SnSi9 (I-4), on the lattice of GeSi9 by DFT (PBEsol) -> lowest optical phonon at the zone centre (negative if imaginary) 117.4 cm⁻¹
cubic BaMoO₃, uniaxially strained by -3% along [111], zero transverse strain by PET-OMAD-S (machine-learned potential) -> lowest optical phonon at the zone centre (negative if imaginary) 139.7 cm⁻¹